Formula; Space group; Case; Theory; Remark; Result
Fe₅GaAl₂; #139; neutral V_Fe (next to 4 Al, 2 Fe and 2 Ga), 32-atom cell, chemical potentials of the pure elements; HSE06; doubtful: it includes the strain energy of another functional's geometry; formation energy -0.76 eV
YRh₂NiSi₂; #74; neutral V_Y, supercell of 36 atoms; r2SCAN; -; "mean radial shift ⟨Δr⟩ of the defect's first neighbours (negative if inward) -0.010 Å; greatest distance moved by any host atom 0.223 Å"
Cd4HgS4Te; Cm; -; HISS; -; theoretical E_gap 1.30 eV
Ga3AlN2P2; R3m; (11-20) surface, 8.8 Å film; r2SCAN; -; valence band maximum below the vacuum level 5.26 eV
(101̄0)-oriented Y₃AsS₂ surface; #164; thickness t = 10.2 Å; HSE06; -; work function 3.41 eV
La₂Ir₄AlSn₃; #115; neutral Hᵢ, 30-atom cell, chemical potentials of the pure elements; HSE06; doubtful: it includes the strain energy of another functional's geometry; formation energy -0.38 eV
(100)-oriented Gd₂Te₃ surface; #62; thickness t = 17.9 Å; HSE06; -; theoretical E_gap 0.46 eV
InGaSe₂; #123; -; HISS; -; mean atomic volume 22.8 A^3/atom
Ba₃Sc₂WO₉; #164; neutral Hᵢ, 30-atom cell, chemical potentials of the pure elements; HSE06; doubtful: it includes the strain energy of another functional's geometry; formation energy 1.55 eV
LuPd₂Au₂; #12; -; r2SCAN; -; "DOS within ~0.4 eV of E_F 0.420 states/eV per atom; formation energy referenced to the I4/m phases of LuPd₄ and LuAu₄ -34.16 meV atom⁻¹"
Ti₂Te₃; #148; -; r2SCAN; -; DOS within ~0.4 eV of E_F 0.735 states/eV per atom
TiPbO₄; #109; neutral V_Ti, 24-atom cell, chemical potentials of the pure elements; PBEsol; doubtful: the cell's symmetry or starting geometry may have kept it from a lower structure; formation energy 15.40 eV